Calculated properties

3C-SiC (F-43m), substitutional Zn on the Si site, with the pure elements as reservoirs by hybrid DFT (HSE06) (remark: not checked against measurements) → formation energy with Fermi level in mid gap 4.80 eV, most stable charge with Fermi level in mid gap -1 e, formation energy with Fermi level at valence band top (charge +1) 4.86 eV, formation energy with Fermi level at valence band top (charge 0) 5.13 eV, formation energy with Fermi level at valence band top (charge -1) 5.92 eV, formation energy with Fermi level at valence band top (charge -2) 7.26 eV
m-HfO2, substitutional Au on the Hf site, with the pure elements as reservoirs by r2SCAN with HSE06 band edges (remark: not checked against measurements) → formation energy with Fermi level in mid gap 11.61 eV, most stable charge with Fermi level in mid gap -1 e
wurtzite CdSe, interstitial Cr atom, with the pure elements as reservoirs by r2SCAN+rVV10 with HSE06 band edges (remark: a lower state may be missing; not checked against measurements) → formation energy with Fermi level in mid gap 0.90 eV, most stable charge with Fermi level in mid gap 2 e
YAG (Y3Al5O12) (Ia-3d), substitutional N on the O site, with the pure elements as reservoirs by r2SCAN with HSE06 band edges (remark: not checked against measurements) → formation energy with Fermi level in mid gap 5.40 eV, most stable charge with Fermi level in mid gap -1 e
cubic Dy2O3, substitutional Y on the Dy site, on the 8a site with 6 O neighbours at a mean 2.28 Å, with the pure elements as reservoirs by r2SCAN with HSE06 band edges (remark: the guest's 4f shell is frozen; not checked against measurements) → formation energy with Fermi level in mid gap -0.24 eV, most stable charge with Fermi level in mid gap 0.00 e
zinc-blende InSb (F-43m), interstitial Mg atom, with the pure elements as reservoirs by rev-vdW-DF2 with HSE06 band edges (remark: an unsure finite-size correction; a lower state may be missing; not checked against measurements) → formation energy with Fermi level in mid gap 0.06 eV, most stable charge with Fermi level in mid gap 2 e
rhombohedral MoS2, substitutional Re on the Mo site, with the pure elements as reservoirs by rev-vdW-DF2 with HSE06 band edges (remark: not checked against measurements) → formation energy with Fermi level in mid gap 1.66 eV, most stable charge with Fermi level in mid gap 1 e
GaAl7N8 (Cm), O on N's site, an ordered alloy, on the 4b site with 3 Al + 1 Ga neighbours at a mean 1.90 Å, with the pure elements as reservoirs by rev-vdW-DF2 with HSE06 band edges (remark: a lower state may be missing; not checked against measurements) → formation energy with Fermi level in mid gap -2.26 eV, most stable charge with Fermi level in mid gap 1 e